{"formula": "Li6NClF2", "sg": "C2/m", "xc": "DFT-r2SCAN", "hole mass (along b) [m_e]": 1.6, "hole mass (at 11° from c) [m_e]": 5.1, "hole mass (at 11° from the normal to the bc plane) [m_e]": 22}
{"formula": "monoclinic Ga1 La1 Se2", "sg": "Cm, monoclinic", "xc": "r2SCAN+rVV10", "hole mass (along b) [m_e]": 0.34, "hole mass (at 5° from c) [m_e]": 0.39, "hole mass (at 5° from the normal to the bc plane) [m_e]": 0.53}
{"formula": "rhombohedral Br8 Mg3 Pb1", "sg": "R3̄m, rhombohedral", "xc": "r2SCAN+rVV10", "hole mass (in the ab plane) [m_e]": 1.0, "hole mass (along c) [m_e]": 4.9}
{"formula": "monoclinic C₃H₈CuN₂O₄", "sg": "P2₁/c, monoclinic", "xc": "r2SCAN+rVV10", "hole mass (along a) [m_e]": 12, "hole mass (along b) [m_e]": 16}
{"formula": "Cs2CaCl4", "sg": "I4/mmm", "xc": "r2SCAN+rVV10", "hole mass (in the ab plane) [m_e]": 11, "hole mass (along c) [m_e]": 6.0}
{"formula": "monoclinic Al2 Cd1 I8", "sg": "C2/m, monoclinic", "xc": "r2SCAN+rVV10", "hole mass (along b) [m_e]": 0.81, "hole mass (at 2° from c) [m_e]": 4.9, "hole mass (at 2° from the normal to the bc plane) [m_e]": 12}
{"formula": "Ba(OH)Cl", "sg": "Pnma", "xc": "DFT-r2SCAN", "hole mass (along c) [m_e]": 2.2, "hole mass (along b) [m_e]": 2.4, "hole mass (along a) [m_e]": 5.3}
{"formula": "orthorhombic Ca1 La1 O4 Ti1", "sg": "Aem2, orthorhombic", "xc": "r2SCAN+U", "hole mass (along b) [m_e]": 2.7, "hole mass (along c) [m_e]": 4.9, "hole mass (along a) [m_e]": 13}